Simulation summary

HfZr3Sn2N2 in P3m1, neutral N vacancy (next to 3 Hf and 3 Zr), 32-atom cell, from the pure elements by PBEsol (remark: doubtful) -> E_f 3.85 eV